Pd₅Sn (No. 65), neutral V_Pd (site 1 of 3), 36-atom cell / r2SCAN / mean density of states in a window of roughly ±0.4 eV centred on EF: 0.649 states/eV per atom
Na₂PbMnCl₆ (No. 146), Se_Cl (site 1 of 2), 1 in 24 / PBEsol / theoretical largest energy gap near the Fermi level: 0.652 eV / theoretical gap between the highest occupied and lowest unoccupied levels: 0.171 eV
Pd₂Te(001) (No. 139), 4.1 Å film / r2SCAN+rVV10 (remark: doubtful) / mean density of states in a window of roughly ±0.2 eV centred on EF: 0.423 states/eV per atom
InCdBr₃(001) (No. 62), 15.1 Å film / r2SCAN / conduction band minimum below the vacuum level: 3.43 eV
ZnMoO₄ (zinc molybdate) (No. 15), two-dimensional structure, 1 layer / HSE06 / VBM depth below vacuum: 8.79 eV
VMoIr₆ (No. 187), neutral v_Ir (site 2 of 2), 24-atom cell / r2SCAN+SOC / mean density of states in a window of roughly ±0.4 eV centred on EF: 0.555 states/eV per atom
HfNb₂Si₂C₅ (No. 8) / r2SCAN+rVV10+SOC / mean density of states in a window of roughly ±0.4 eV centred on EF: 0.315 states/eV per atom
Mg₅Rh₆Bi (No. 12), neutral Mg_Rh (8-fold site), 36-atom cell, from the pure elements / r2SCAN+D3(BJ) / defect formation enthalpy ΔHf: 0.59 eV